DFT results

## bare C54-phase TiSi2(001), surface Ti atom (bonded to 8 Si, and to O of the adsorbate; 0.1 Å above the adsorbate-free surface's top heavy atom) beside reacted SiMe3(OMe) (split into C3H9Si (on Si and Ti) and CH3O (on Ti)), 0.64 nm⁻² coverage
RPBE ΔSCF on r2SCAN+rVV10 geometries results
remark: its lab check passed, but had no case like this; the thin slab distorts; the surface is metastable, as it has a lower form; its calibration, in a metal, may not carry over; other products may be lower
Ti 2p3/2 core-level binding energy relative to E_F (calibrated against one experimental peak): 454.36 eV

## fluorinated anatase TiO2(101) slab with F densities of 5.2 nm⁻² (terminal) and 5.2 nm⁻² (bridging), surface Ti atom (bonded to 2 F and 4 O, and to O of the adsorbate; 1.5 Å below the adsorbate-free surface's top heavy atom) beside intact adsorbed acetic acid, 0.86 nm⁻² coverage
r2SCAN ΔSCF on r2SCAN+rVV10 geometries results
remark: its lab check passed, but had no case like this; its calibration, in a metal, may not carry over; functionals disagree widely; less sure for a transition metal in a compound
Ti 2p3/2 binding energy (referenced to the vacuum level of the adsorbate-free surface, calibrated to one measured line): 465.93 eV

## Cl/Si(100)-(2×1) (1 ML, one Cl per dimer atom), Ti atom (in I3Ti; bonded to 3 I, and to Cl of the surface) of reacted TiI4 (split into ClI3Ti (with Cl from the slab, with no bond to the surface) and I (on Si)), 0.85 nm⁻² coverage
HSE06 ΔSCF on r2SCAN+rVV10 geometries results
remark: its lab check passed, but had no case like this; its calibration, in a metal, may not carry over; other products may be lower; less sure, as electrons probably drifted into a level that the hole pulls down; less sure for a transition metal in a compound
Ti 2p3/2 binding energy (referenced to the vacuum level of the adsorbate-free surface, calibrated to one measured line): 462.44 eV

## amorphous SiO2 sandwiched between TiN(001) electrodes with 1.7 additional O atoms/nm², Ti atom (bonded to 1 O at 1.92 Å and 4 N at 1.99 to 2.33 Å; 2.3 Å from the defect's centre; 0.3 Å outside the electrode's outer plane) at an N vacancy (in the electrode's outer plane) in a stack
LAK ΔSCF on r2SCAN geometries results
remark: atoms' shifts narrowly missed their lab check; one small model of the interface
Fermi-level-referenced Ti 2p3/2 binding energy (calibrated with one measured line): 455.64 eV
ΔBE of Ti 2p (reference: mean line inside the electrode, defect absent): 0.67 eV

## NH-terminated TiN(111) (1 ML of NH on the sites of the next N layer), Ti atom (in F3Ti; bonded to 3 F, and to N of the surface) of the adsorbed product of the step N-H* + TiF4 → N-TiF3* + HF, 1.08 nm⁻² coverage
r2SCAN ΔSCF on r2SCAN+rVV10 geometries results
remark: its lab check passed, but had no case like this; an idealized termination; its calibration, in a metal, may not carry over; the product may have lower forms; less sure for a transition metal in a compound
Ti 2p3/2 core-level binding energy relative to E_F (calibrated against one experimental peak): 456.37 eV